Crystal & System & Functional & Remark & Result \\
\hline
amorphous Ge–Sb–Te (22 at.% Ge, 39 at.% Sb and 39 at.% Te) & - & r2SCAN with HSE06's shift & a learned potential made the glass & refractive index at 1550 nm 5.595 \\
amorphous Hf59Y27Al9La5 oxynitride with 12% N & - & r2SCAN with HSE06's shift & a learned potential made the glass & calculated Tauc bandgap E$_g$ 4.272 eV; refractive index at 633 nm 2.097 \\
amorphous Si52La43Ti5 oxynitride with 38% N & - & DFT (r2SCAN) & a learned potential made the glass & ΔE$_f$ -2.558 eV atom⁻¹ \\
amorphous aluminum-nitrogen (50 at.% Al and 50 at.% N) & Ti in an interstitial position & hybrid DFT (HSE06) & this method missed its lab check in oxides; a learned potential made the glass & trap level σ over sites (vertical transition +3 → +2, energies from E$_v$) 0.39 eV; trap level σ over sites (vertical transition +2 → +3, energies from E$_v$) 0.48 eV; trap level σ over sites (vertical transition +1 → +2, energies from E$_v$) 0.42 eV; trap level σ over sites (vertical transition 0 → +1, energies from E$_v$) 0.19 eV \\
amorphous La50Lu50 oxynitride with 13% N & - & r2SCAN+rVV10 & a learned potential made the glass & electronic dielectric constant 4.52; static dielectric constant κ 21.7 \\
amorphous Si$_{0.45}$C$_{0.55}$:H (20 at.% H, mass density 2.317 g cm⁻³) & - & r2SCAN+rVV10 & a learned potential made the glass; this method failed its lab check; its conductivities tend to be low & 600 K thermal conductivity by the Allen-Feldman (AF) method 1.18 W m⁻¹ K⁻¹ \\
amorphous Ni–W (66 at.% Ni and 34 at.% W) & - & DFT (r2SCAN) & a learned potential made the glass; some cells are partly ordered; this method failed its lab check & total thermal conductivity (T = 100 K) 2.28 W m⁻¹ K⁻¹; total thermal conductivity (T = 150 K) 3.29 W m⁻¹ K⁻¹; total thermal conductivity (T = 200 K) 4.26 W m⁻¹ K⁻¹; total thermal conductivity (T = 250 K) 5.21 W m⁻¹ K⁻¹; total thermal conductivity (T = 400 K) 8.02 W m⁻¹ K⁻¹; total thermal conductivity (T = 500 K) 9.87 W m⁻¹ K⁻¹ \\
amorphous Si$_{0.42}$Al$_{0.4}$Zr$_{0.18}$O$_x$ & - & r2SCAN+rVV10 & a learned potential made the glass & electronic dielectric constant 2.76; static dielectric constant κ 7.37 \\